Simulation summary

crystal & space group & system & functional & remark & result \\
\hline
H atom transfer from adsorbed CHCC to the Al-terminated θ-CuAl2(001) surface, leaving CCC* & - & - & optB88-vdW//rev-vdW-DF2 & the same calculation in rev-vdW-DF2 missed its lab check; the surface itself rearranges & ETS − EIS, with the adsorbed reactant as initial state 2.05 eV \\
beta-Ga2O3 & C2/m & interstitial O next to interstitial O, charge +2, at a 3-fold site of O, C1 symmetry, atom: the other of the defect's two O, with 2 O as neighbours & r2SCAN & - & highest local vibrational mode (LVM) frequency with only this atom allowed to move 745 cm^-1; single-atom vibrational frequency along the axis of intermediate stiffness with all other atoms frozen 564 cm^-1; ν̃_E (softest axis, all other atoms fixed) 361 cm^-1 \\
a-In-Ga-O (cation ratio In:Ga = 1:2) & - & Ga atom (bonded to 4 O; 3.37 Å from the defect) at an O vacancy (charge +2; the missing O was bonded to 2 In and 1 Ga; nearest metals Ga at 2.1 Å, In at 2.4 Å, In at 2.7 Å, Ga at 3.0 Å and Ga at 3.4 Å) & HSE06 on r2SCAN geometries & such values missed their lab check; a learned potential made the glass; the sign means little, as η is near 1 & ⁷¹Ga quadrupole coupling constant (C_Q) -12.3 MHz \\
atomic F adlayer on Al-terminated Al3Ti(110) & - & 1.4 nm² cell & optB88-vdW//rev-vdW-DF2 & not checked against measurements; the surface itself rearranges; lies above a mixture of thinner and denser layers in rev-vdW-DF2 & mean reaction energy per adsorbate for forming the adlayer from F2(g), at 6.4 nm⁻² -4.44 eV; mean reaction energy per adsorbate for forming the adlayer from F2(g), at 8.6 nm⁻² -4.46 eV; mean reaction energy per adsorbate for forming the adlayer from F2(g), at 10.7 nm⁻² -4.50 eV \\
β-Si3N4 & - & tantalum at an interstitial site (Ta_i), charge -2, spin 1/2, about C1 symmetry, nucleus: Si with 4 N at 1.71 to 1.75 Å, 3.46 Å from the atom with the most spin, mean of 2 alike & PBEsol on HSE06 geometries & a lower, rearranged state exists; the isotropic part lacks core polarization & ²⁹Si isotropic hyperfine coupling constant -11.0 MHz; anisotropic HF interaction constant b for ²⁹Si (defined by A∥ = a + 2b) -0.47 MHz \\
YAl3N4 & Cm & Ta on Al's site, an ordered alloy, on the 2a site with 4 N neighbours at a mean 1.95 Å & r2SCAN & the spin is unsure & number of unpaired electrons in the +2 charge state 0.0; number of unpaired electrons in the +1 charge state 1; number of unpaired electrons in the 0 charge state 0.0; Ta local moment for q = +1 (PAW sphere) 0.47 Bohr magnetons \\
c-Ge (Fd-3m) containing 1.4×10²¹ Te atoms per cm³ on lattice sites (3.12 at.%) & - & periodic array of neutral dopants, at the undoped r2SCAN lattice, no spin-orbit coupling, conduction band edge taken at L & r2SCAN & the same calculation in HSE06 missed its lab check; the band edge that is followed isn't the host's outermost in this method & calculated band gap change of the undoped host at the same electron concentration in a jellium background -0.023 eV \\
amorphous SiO2 with 4.1 OH/nm² & - & reaction [C2H3O2]* + Mo(NtBu)2(NMe2)2 → NMe2* + [C2H3O2]Mo(NtBu)2(NMe2) (Mo(NtBu)2(NMe2)2 = bis(tert-butylimido)bis(dimethylamido)molybdenum) at a full inhibitor layer of acetic acid (bound by AcOH + OH* → C2H3O2* + H2O; 3.4 per nm²), less one molecule per cell,, 1.45 nm² cell, gas at 10 Pa & transition-state theory on HSE06-D3(BJ)//r2SCAN+rVV10 & not checked against measurements; an unconfirmed saddle; one patch of a glass that a learned potential made; the slab has a lower form; with estimated vibrations & base-10 logarithm of the unimolecular rate constant from the adsorbed state in s⁻¹ at 250 °C 2.1 \\
dissociation of adsorbed AlHCl2 into adsorbed AlHCl and Cl on Ni(111) & - & - & RPBE//rev-vdW-DF2 & DFT didn't follow the whole path & ETS − EIS, with the adsorbed reactant as initial state 0.05 eV; saddle-point energy with respect to the gaseous reactant -0.61 eV \\
HfO2 in the polar orthorhombic Pca2_1 phase & - & (101) film at +2% biaxial strain, single domain, axis 1 the long one and 3 along the polarization as counted from fluorite & r2SCAN+rVV10 & not checked against measurements & piezoelectric coefficient e33 -1.45 C m⁻²; piezoelectric coefficient e31 -2.27 C m⁻²; piezoelectric coefficient e32 -1.48 C m⁻²; piezoelectric coefficient e15 -0.34 C m⁻²; piezoelectric coefficient e24 0.65 C m⁻² \\
interstitial H near the interface of pseudomorphic Al0.25Ga0.75N on GaN(0001) & - & 0.1 Å into the Al0.25Ga0.75N from interface 2, the N face, (000-1), of GaN against Al0.25Ga0.75N, bonded to 1 Ga + 1 N at charge +1, bonded to 1 Al + 2 Ga at charge -1 & HSE06 & one site in one model; one charge is only metastable; its depth differs with its charge; this method missed its lab check & Fermi level position above the GaN VBM where the stable charge state changes between +1 and 0 3.61 eV; thermodynamic transition level (+1/0), energy below the conduction band edge of GaN -0.40 eV; Fermi level position above the Al0.25Ga0.75N VBM where the stable charge state changes between +1 and 0 3.82 eV; thermodynamic transition level (+1/0), energy below the conduction band edge of Al0.25Ga0.75N -0.11 eV \\
CoSi2 & Fm-3m & freestanding 0.75-nm-thick (110)-oriented thin film, 4 atomic layers, with 5 Cl atoms/nm² adsorbed in an ordered layer on the top face & RPBE on rescaled r2SCAN geometries & this method missed its lab check on elements' work functions & average work function of the top and bottom surfaces 4.86 eV \\
Mo (110), bare & - & bis(tert-butylimido)bis(dimethylamido)molybdenum adsorbed, 1.54 nm² cell & r2SCAN+rVV10 & - & change in the surface-normal dipole moment per cell on adsorption, positive if its positive end is on the vacuum side 1.26 e Å; work function change upon adsorption -1.52 eV; zero-point energy (ZPE) contribution to the adsorption energy -0.04 eV; harmonic adsorption entropy at 250 °C and 1 bar -308 J/(mol K) \\
Si30B8O72 glass (a borosilicate with cation ratio B:Si = 4:15) & - & reaction Si-O + HF → Si-F + H-O of one molecule with one Si-O bond, mean over 3 typical bonds & r2SCAN+rVV10 & barely checked against measurements; the glass is a bond-switching model; probably about 0.2 eV too low, to judge by coupled cluster on molecules & saddle-point energy (isolated molecule + pristine glass taken as zero) 0.93 eV; barrier height from the molecule's lowest-energy configuration adjacent to the bond 1.36 eV \\
hydrogen interstitial (H_i) in a-In-Ga-Zn-O with In:Ga:Zn = 3:2:1 & - & - & r2SCAN + transition-state theory & a learned potential made the glass; the activation energy is too high, to judge by measurements & SD over samples of the activation energy for defect diffusion (charge +1, 100–400 °C) 0.17 eV \\
polar Pca2₁ phase of HfO2 with 6.25 cat.% La and compensating vacancies on 1.56% of O sites & - & (111) film at -2% biaxial strain, one quasi-random Hf30La2O63 cell & LDA & not checked against measurements & lattice constant a 5.164 Å; unit-cell dimension along the b axis 4.968 Å; c 5.023 Å \\